First-principles data

LAK on r²SCAN geometries run on amorphous InGaZnO4, In atom (bonded to 6 O at 2.11 to 2.28 Å), defect-free, quenched sample 5 (remark: such values missed their lab check, which had only other elements; a learned potential made the glass) finished: quadrupole coupling constant C_Q of ¹¹⁵In = -147 MHz
ωB97X-D3(BJ) run on post-reaction complex of the ligand exchange RhCl(CO)2 + AlI3 → RhI(CO)2 + AlClI2 in the gas phase, S = 0 finished: d(Al–Cl) for the bond formed by the reaction = 2.10 Å, bond order (Mayer) of the Al–Cl bond formed on going from reactants to products = 1.18